Simulation summary

With ωB97M-V/SMD//B3LYP-D4 with no outer waters, we obtain for [MoO(C<sub>6</sub>H<sub>4</sub>O<sub>2</sub>)(OH)(H<sub>2</sub>O)] dissolved in water (distorted trigonal bipyramidal, doublet, ligand bound by 2 phenolic O; ligand, in any protonation state: catecholate) a Mo IAO atomic charge of 1.83 e, an IAO charge on the benzene-1,2-diolate ligand of -1.01 e, an intrinsic atomic orbital (IAO) charge of the hydroxo ligand of -0.45 e, an oxo ligand charge (IAO) of -0.59 e, a net IAO charge on the coordinated water molecule of 0.23 e and a q<sub>IAO</sub>(most positive H) of 0.456 e.